Fe2Co3 (space group I4/mmm) was studied in r²SCAN, where its volume equals 11.3 Å3/atom.